Calculated properties

ωB97M-V//ωB97X-D3(BJ) gives gaseous Fe(C6H6)(C4H6) (name: (benzene)(butadiene)iron) (remark: not checked against measurements; the double hybrid and the other functionals disagree; spin-contaminated; the ion is at best metastable) a vertical electron detachment energy of the anion of 1.35 eV. r2SCAN-D4//ωB97X-D3(BJ) predicts that gaseous TaCl2(OH) (name: dichloro(hydroxo)tantalum) (remark: not checked against measurements) has a VDE of the rearranged anion of 1.24 eV.